First-principles data

A neutral Au vacancy (site 2 of 3) in Ca2Au4Ga3Sn in P-4m2 (30-atom cell) was studied in AM05, where its density of states within about 0.4 eV of the Fermi level equals 0.421 states/eV per atom. Within vdW-DF-C09, the S_{P} defect in W3P in C2 (1 out of 8) is found to have a density of states within about 0.4 eV of the Fermi level of 0.603 states/eV per atom.